DFT results

Q: What does r2SCAN+rVV10 give for a lone F atom on monolayer h-BN (free-standing) with an SW (5-7-7-5) defect (from-above landing site, relaxed defect with distinguishable upper and lower sides) (remark: the atom heals the defect)?
A: The z coordinate above the sheet's mid-plane is 1.99 Å, the Bader net charge Q_F is -0.85 e, the m_F within the PAW augmentation sphere is 0.06 Bohr magnetons, the minimum F(guest)–B(sheet) distance is 1.37 Å, the maximal single-atom displacement in the host sheet is 1.63 Å and the total spin magnetic moment is 1 Bohr magnetons.